First-principles data

Calculations on an Ag dopant on a Ru site in NbRu2Cu (P4/mmm) (site fraction 1/16) with r2SCAN yield a lattice constant a of 3.949 angstrom, a c of 3.616 angstrom, an average distance from the impurity site to the 12 nearest atoms of 2.763 angstrom and a relative change in mean atomic volume of 0.747 %.